Computed values

crystal  space group  method  result  observed
h-yttrium indium oxide  -  DFT-r2SCAN  lattice constant a 6.294 Å; lattice constant c 12.29 Å  a = 6.26, c = 12.249 Å (hexagonal YMnO3 type)
HgZn3Te4  #31  DFT-r2SCAN  lattice constant a 8.776 Å; lattice constant b 7.598 Å; lattice constant c 7.229 Å  -
In4Al4P5Sb3  #6  DFT-r2SCAN  lattice constant a 8.408 Å; lattice constant b 4.187 Å; lattice constant c 12.50 Å  -
ZrSnSe4  #31  r²SCAN+D3(BJ)  lattice constant a 3.793 Å; lattice constant b 6.688 Å; lattice constant c 12.43 Å; density 5.535 g/cm³; mean distance to the nearest neighbour 2.688 Å; mean spacing of the layers 6.217 Å  -